{"formula": "3C-gallium phosphide", "case": "Cd-on-Ga substitution paired with a Ga vacancy, ground-state configuration in each charge state", "xc": "hybrid DFT (HSE06)", "remark": "the pair may not be bound; not checked against measurements", "charge-state transition level (3-/2-) referenced to the VBM [eV]": 1.34, "linear pressure coefficient of ε(-2/-3) − E_VBM [meV/GPa]": 47, "linear pressure coefficient of E_CBM − ε(-2/-3) [meV/GPa]": -68}
{"formula": "ordered Mg0.125Zn0.875Se", "sg": "No. 216", "case": "P-on-Mg substitution, chemically ordered alloy", "xc": "hybrid DFT (HSE06)", "remark": "a charge may not be stable; the host's gap may be too narrow", "charge-state transition level (2+/3+) referenced to the VBM [eV]": 0.51, "charge-state transition level (2+/3+) under the CBM [eV]": 1.99, "charge-state transition level (+/2+) referenced to the VBM [eV]": 0.57, "charge-state transition level (+/2+) under the CBM [eV]": 1.92}
{"formula": "HfO2", "sg": "Pca21", "case": "F on O's site next to Sr on Hf's site, in its lowest form at each charge", "xc": "DD-r²SCAN", "remark": "not checked against measurements", "charge-state transition level (3-/-) referenced to the VBM [eV]": 6.22, "linear pressure coefficient of ε(-1/-3) − E_VBM [meV/GPa]": 10, "linear pressure coefficient of E_CBM − ε(-1/-3) [meV/GPa]": 1}
{"formula": "C-type scandium oxide", "case": "Au-on-Sc substitution, at the 24d position, 6 × O at ⟨d⟩ = 2.12 Å", "xc": "DD-RSH-CAM", "remark": "spin-orbit coupling matters here, and is left out; less sure for a partly filled d or f shell; the host's gap may be too wide", "charge-state transition level (0/+) referenced to the VBM [eV]": 1.89, "charge-state transition level (0/+) under the CBM [eV]": 5.38, "charge-state transition level (-/0) referenced to the VBM [eV]": 3.75, "charge-state transition level (-/0) under the CBM [eV]": 3.53, "charge-state transition level (2-/-) referenced to the VBM [eV]": 4.16, "charge-state transition level (2-/-) under the CBM [eV]": 3.12}
{"formula": "MgZn3Se4", "sg": "P-43m", "case": "W on Zn's site, an ordered alloy", "xc": "hybrid DFT (HSE06)", "remark": "spin-orbit coupling matters here, and is left out; less sure for a partly filled d or f shell; the host's gap may be too narrow", "charge-state transition level (+/2+) referenced to the VBM [eV]": 1.25, "charge-state transition level (+/2+) under the CBM [eV]": 1.39, "charge-state transition level (0/+) referenced to the VBM [eV]": 1.90, "charge-state transition level (0/+) under the CBM [eV]": 0.73}
{"formula": "wurtzite aluminum nitride", "case": "B-on-Al substitution", "xc": "DD-RSH-CAM", "charge-state transition level (0/+) referenced to the VBM [eV]": 1.37, "charge-state transition level (0/+) under the CBM [eV]": 5.03}
{"formula": "hafnium silicate", "sg": "No. 141", "case": "Ni-on-Hf substitution, ground-state configuration in each charge state", "xc": "hybrid DFT (HSE06)", "remark": "not checked against measurements", "charge-state transition level (2-/-) referenced to the VBM [eV]": 1.65, "linear pressure coefficient of ε(-1/-2) − E_VBM [meV/GPa]": 36, "linear pressure coefficient of E_CBM − ε(-1/-2) [meV/GPa]": -11}
{"formula": "OH2 on S's site in free-standing monolayer 2H-MoS2", "xc": "hybrid DFT (HSE06)", "remark": "the same atoms are lower as another defect; such values missed their lab check", "charge-state transition level (-/0) referenced to the VBM [eV]": 2.47, "charge-state transition level (-/0) under the CBM [eV]": -0.25, "ε(0/-1) vs. vacuum [eV]": -3.91}
{"formula": "an adatom of Ni on the Se face on free-standing monolayer WSSe (Janus 2H)", "xc": "dielectric-dependent range-separated hybrid r²SCAN", "remark": "such values missed their lab check", "charge-state transition level (0/+) referenced to the VBM [eV]": 0.47, "charge-state transition level (0/+) under the CBM [eV]": 2.30, "ε(+1/0) vs. vacuum [eV]": -5.65, "charge-state transition level (-/0) referenced to the VBM [eV]": 2.78, "charge-state transition level (-/0) under the CBM [eV]": -0.01, "ε(0/-1) vs. vacuum [eV]": -3.34}
{"formula": "cubic yttrium oxide", "case": "Hf-on-Y substitution paired with a Si-on-Y substitution, ground-state configuration in each charge state", "xc": "hybrid DFT (HSE06)", "remark": "the pair may not be bound; its two charges lie on unlike sites or axes; not checked against measurements", "charge-state transition level (0/2+) referenced to the VBM [eV]": 4.36, "linear pressure coefficient of ε(+2/0) − E_VBM [meV/GPa]": 29, "linear pressure coefficient of E_CBM − ε(+2/0) [meV/GPa]": 0}
{"formula": "As on Se's site in free-standing monolayer 1T-SnSe2", "xc": "r²SCAN+rVV10", "remark": "the same atoms are lower as another defect; such values missed their lab check", "charge-state transition level (+/2+) referenced to the VBM [eV]": -0.63, "charge-state transition level (+/2+) under the CBM [eV]": 1.73, "ε(+2/+1) vs. vacuum [eV]": -6.96, "charge-state transition level (-/+) referenced to the VBM [eV]": 0.62, "charge-state transition level (-/+) under the CBM [eV]": 0.49, "ε(+1/-1) vs. vacuum [eV]": -5.72}
{"formula": "silicon-I", "case": "substitutional Bi dopant paired with a substitutional Sb dopant, net spin moment: 1 μB for charge +1, 0 μB for charge 0", "xc": "HISS", "remark": "it has rearranged away from the named sites; the pair isn't bound at some charges; this method missed its lab check", "charge-state transition level (0/+) referenced to the VBM [eV]": 1.14, "charge-state transition level (0/+) under the CBM [eV]": 0.28}
{"formula": "zinc-blende aluminum phosphide", "case": "Bi-on-Al substitution", "xc": "r²SCAN with HSE06 band edges", "remark": "spin-orbit coupling matters here, and is left out", "charge-state transition level (+/2+) referenced to the VBM [eV]": 0.67, "charge-state transition level (+/2+) under the CBM [eV]": 1.61, "charge-state transition level (0/+) referenced to the VBM [eV]": 1.35, "charge-state transition level (0/+) under the CBM [eV]": 0.93}
{"formula": "interstitial Rh in amorphous MgAl2O4", "case": "mean of per-cell minimum-energy sites", "xc": "DFT (r2SCAN)", "remark": "not checked against measurements; a learned potential made the glass", "charge-state transition level (2+/3+) referenced to the VBM [eV]": 0.78, "charge-state transition level (+/2+) referenced to the VBM [eV]": 1.47, "charge-state transition level (0/+) referenced to the VBM [eV]": 2.52, "charge-state transition level (-/0) referenced to the VBM [eV]": 2.81}
{"formula": "tetragonal barium titanate", "case": "interstitial Pd atom", "xc": "r²SCAN with HSE06 band edges", "remark": "the perfect host is probably unstable at 0 K; a lower state may be missing; less sure for a partly filled d or f shell; a charge may not be stable; the host's gap is unsure", "charge-state transition level (2+/3+) referenced to the VBM [eV]": 0.42, "charge-state transition level (2+/3+) under the CBM [eV]": 2.89}
{"formula": "α-quartz SiO2", "sg": "P3221", "case": "C on O's site next to interstitial Cu, net spin 1 μB at charge 0 and 0 μB at charge -1, in a metastable form at charge -1", "xc": "HISS", "remark": "this method missed its lab check", "charge-state transition level (-/0) referenced to the VBM [eV]": 6.40, "charge-state transition level (-/0) under the CBM [eV]": 2.57}
{"formula": "zinc-blende ZnSe", "sg": "F-43m", "case": "vacancy of Se, net spin 0 μB at charge +2 and 1 μB at charge +1", "xc": "DD-r²SCAN", "remark": "one charge is never the lowest (negative U)", "charge-state transition level (+/2+) referenced to the VBM [eV]": 2.06, "charge-state transition level (+/2+) under the CBM [eV]": 0.75}
{"formula": "ordered GeSe0.25S0.75", "sg": "No. 2", "case": "Cu-on-Ge substitution, ordered alloy, host site 2i (neighbors: 2 × S, 1 × Se, ⟨d⟩ = 2.48 Å)", "xc": "hybrid DFT (HSE06)", "remark": "less sure for a partly filled d or f shell; a charge may not be stable; this method missed its lab check", "charge-state transition level (3-/-) referenced to the VBM [eV]": 1.63, "charge-state transition level (3-/-) under the CBM [eV]": 0.01}
{"formula": "an extra Co atom in amorphous WO3", "case": "mean over cells' lowest sites", "xc": "PBEsol on r²SCAN geometries", "remark": "not checked against measurements; a learned potential made the glass", "charge-state transition level (2+/3+) referenced to the VBM [eV]": 0.98}
{"formula": "interstitial Re inside the layer in free-standing monolayer 2H-WSe2", "xc": "hybrid DFT (HSE06)", "remark": "the same atoms are lower as another defect; its charges may be different centres; such values missed their lab check", "charge-state transition level (-/0) referenced to the VBM [eV]": 1.36, "charge-state transition level (-/0) under the CBM [eV]": 0.72, "ε(0/-1) vs. vacuum [eV]": -4.11}
{"formula": "silicon carbodiimide nitride", "sg": "No. 41", "case": "Cr-on-Si substitution", "xc": "DD-RSH-CAM", "remark": "less sure for a partly filled d or f shell; the carriers may be the host's own; a charge may not be stable; this method missed its lab check", "charge-state transition level (2-/-) referenced to the VBM [eV]": 4.93, "charge-state transition level (2-/-) under the CBM [eV]": 2.53}
{"formula": "alpha-quartz germanium dioxide", "case": "Pb-on-Ge substitution", "xc": "r²SCAN with HSE06 band edges", "remark": "spin-orbit coupling matters here, and is left out; the host's gap may be too narrow", "charge-state transition level (2-/0) referenced to the VBM [eV]": 4.16, "charge-state transition level (2-/0) under the CBM [eV]": 1.33}
{"formula": "ordered Ga0.125Al0.875N", "sg": "No. 8", "case": "Pt-on-Ga substitution, chemically ordered alloy", "xc": "hybrid DFT (HSE06)", "remark": "spin-orbit coupling matters here, and is left out; less sure for a partly filled d or f shell; the host's gap may be too narrow", "charge-state transition level (2-/-) referenced to the VBM [eV]": 3.55, "charge-state transition level (2-/-) under the CBM [eV]": 1.68, "charge-state transition level (3-/2-) referenced to the VBM [eV]": 4.23, "charge-state transition level (3-/2-) under the CBM [eV]": 0.99}
{"formula": "Cl adatom on the Se side of free-standing monolayer Janus 2H-MoSSe", "xc": "dielectric-dependent range-separated hybrid r²SCAN", "remark": "such values missed their lab check", "charge-state transition level (0/+) referenced to the VBM [eV]": 0.28, "charge-state transition level (0/+) under the CBM [eV]": 2.32, "ε(+1/0) vs. vacuum [eV]": -6.06, "charge-state transition level (-/0) referenced to the VBM [eV]": 1.16, "charge-state transition level (-/0) under the CBM [eV]": 1.43, "ε(0/-1) vs. vacuum [eV]": -5.18}